Q: What does PET-OMat-S (machine-learned potential) give for Cd4STe3 [P3m1]?
A: The cell volume per atom is 33.7 Å³/atom.

Q: What does r²SCAN give for NiAg$_8$In$_5$ [Amm2]?
A: The DOS within ~0.4 eV of E$_F$ is 0.328 states/eV per atom.